methylated amorphous SiO2 (a model of SiOCH), with 2.8 Si-CH3 and 1.4 OH per nm², reaction O-H* + SiH2(NEt2)2 → O-SiH2(NEt2)* + HNEt2 (SiH2(NEt2)2 = bis(diethylamino)silane) at a full inhibitor layer of (dimethylamino)trimethylsilane (bound by SiMe3(NMe2) + H* → SiC3H9* + C2H7N; 0.7 per nm²), 1.45 nm² cell by HSE06-D3(BJ)//r2SCAN+rVV10 (remark: not checked against measurements; a higher saddle may lie on the way; an unconfirmed saddle; one patch of a glass that a learned potential made; the slab may have a lower form) -> energy of the transition state with respect to the separated reactants 0.22 eV, activation barrier relative to the adsorbed state 1.09 eV, transition-state energy difference between the inhibited and uninhibited surfaces (inhibited − uninhibited, each at its best site) 0.85 eV